Formula & System & Functional & Minimum intra-cluster Au-Au bond length [Å] & Nearest-neighbor distance to a surface Co atom [Å] & Cluster charge by Bader (QTAIM) partitioning [e] & net Hirshfeld spin moment of the cluster [μ_B] & Energy to detach the cluster from the support with its shape held frozen (positive if bound) [eV] \\
\hline
Au_4/CoSi2(111) (bare, Si-Co-Si-terminated) & lowest heaped or upright form & r²SCAN+rVV10 & 2.67 & 2.49 & -0.98 & 0.0 & 9.34 \\